## TeAs2 (P-3m1), neutral missing As atom (site 1 of 3), 63-atom supercell
rVV10 results
remark: doubtful
total magnetization of the cell: 0.363 Bohr magnetons
largest on-site spin moment: 0.019 Bohr magnetons

## ordered Zr0.5Ti0.5O2 (I41md), neutral missing Zr atom, 36-atom supercell
optB86b-vdW results
remark: doubtful: the moment doesn't fit the electron count, so bands are partly filled on this k-mesh
total magnetization of the cell: 3.777 Bohr magnetons
largest on-site spin moment: 0.768 Bohr magnetons

## CdZn2O3 (Pm), neutral missing Cd atom (site 1 of 2), 24-atom supercell
DFT-LDA results
remark: doubtful: the moment doesn't fit the electron count, so bands are partly filled on this k-mesh
total magnetization of the cell: 1.8 Bohr magnetons
largest on-site spin moment: 0.326 Bohr magnetons

## ZnFePO5 (P-1), Sb at the P position, on 1 of 4 sublattice sites
DFT (PBEsol) results
total magnetization of the cell: 0.002 Bohr magnetons
largest on-site spin moment: 3.537 Bohr magnetons